Computed values

Within DFT (r2SCAN), Eu4As2O (I4/mmm) is found to have a Wulff shape elongation of 1, an ECS flatness of 1.05, an average surface energy of the equilibrium crystal shape of 0.67 J/m², a formation energy E_f of 5 nm NPs of -1.725 eV per atom, a Wulff shape sphericity Ψ of 0.94 and a {001} Wulff area fraction of 20.8 %.